H-covered Ge(111) with one H adsorbed on each first-layer Ge atom, recoil ejection of Ge from the surface, kick along the outward normal to the Ge atom, which has 4 Ge-Ge bonds to the surface and lies 2.34 Å below the highest atom, 1.25 nm² cell at 0 K, one trajectory after a recoil of 11.12 eV by r2SCAN molecular dynamics → vertical rise Δz of Ge at 9.72 fs 0.52 Å, vertical rise Δz of Ge at 20.49 fs 1.06 Å, vertical rise Δz of Ge at 29.98 fs 1.50 Å, vertical rise Δz of Ge at 41.74 fs 2.04 Å, vertical rise Δz of Ge at 54.09 fs 2.58 Å, vertical rise Δz of Ge at 65.04 fs 3.01 Å